First-principles data

According to GGA-PBEsol, K2CsNbO4 (I-4) has a bulk modulus of 32 GPa.
At the r²SCAN level, D022 niobium trialuminide shows a bulk modulus of 137 GPa.
According to GGA-PBEsol, Ba2AgO3 (Immm) has a bulk modulus of 88 GPa.
According to SevenNet-0 (machine-learned potential), RhPdAg4 (Pmmm) has a bulk modulus of 105 GPa.
At the GGA-PBEsol level, LiVCoAl (F-43m) shows a bulk modulus of 151 GPa.
According to r²SCAN, Nb3Ni (Pm-3n) has a bulk modulus of 192 GPa.
At the GGA-PBEsol level, CsLiHgSe2 (I-4m2) shows a bulk modulus of 25 GPa.
At the HSE level, VCr3 (Immm) shows a bulk modulus of 275 GPa.
According to PET-MAD-S 1.6 (machine-learned potential), LiCaYF6 (P3) has a bulk modulus of 85 GPa.
At the HSE level, La3Te2S (P-3m1) shows a bulk modulus of 66 GPa.
At the HSE level, AuGeBi (P3m1) shows a bulk modulus of 43 GPa.
At the GGA-PBEsol level, V3Ag4 (P6/mmm) shows a bulk modulus of 148 GPa.
According to PET-OMat-S (machine-learned potential), LaSc4 (I4/mmm) has a bulk modulus of 42 GPa.
At the GGA-PBEsol level, RuCu (P4/mmm) shows a bulk modulus of 243 GPa.
At the GGA-PBEsol level, LiTaIrGa (F-43m) shows a bulk modulus of 195 GPa.
At the PET-OMat-S (machine-learned potential) level, LaYAgZn (F-43m) shows a bulk modulus of 55 GPa.
At the HISS level, ZrCr2Mn (F-43m) shows a bulk modulus of 194 GPa.
At the GGA-PBEsol level, ZrGeO4 (zirconium germanate) (I-4m2) shows a bulk modulus of 180 GPa. When ZrGeO4 (I41/a) is measured, the bulk modulus is 238 GPa.
At the HSE level, CaSc2TiO6 (R-3) shows a bulk modulus of 113 GPa.
At the optB88-vdW level, Ga4P2AsSb (P3m1) shows a bulk modulus of 60 GPa.
According to GGA-PBEsol, AlBNP (Pmc2_1) has a bulk modulus of 168 GPa.
According to GGA-PBEsol, CuCNTe (R3m) has a bulk modulus of 42 GPa.
According to SevenNet-l3i5 (machine-learned potential), TaWRu4Pt2 (I4/mmm) has a bulk modulus of 281 GPa.
According to GGA-PBEsol, NaAg2BiBr3Cl3 (P1) has a bulk modulus of 20 GPa.
According to GGA-PBEsol, GeZrSnO6 (Cm) has a bulk modulus of 149 GPa.
According to MACE-MPA-0 (machine-learned potential), TiTaPtAl3 (Amm2) has a bulk modulus of 162 GPa.
At the HSE level, MnAlSn (I4mm) shows a bulk modulus of 143 GPa.
At the PET-OMat-S (machine-learned potential) level, HfWTi2C4 (Pmmm) shows a bulk modulus of 270 GPa.
According to GGA-PBEsol, Sr2Mg2HfScPt4 (C222) has a bulk modulus of 87 GPa.
According to PET-OMat-S (machine-learned potential), Mo2Ru2CoIrSi6 (Fmm2) has a bulk modulus of 194 GPa.
At the PET-OMat-S (machine-learned potential) level, In3Al4P6As (R3m) shows a bulk modulus of 69 GPa.
At the MACE-MPA-0 (machine-learned potential) level, Zr2RuSi2 (Immm) shows a bulk modulus of 164 GPa.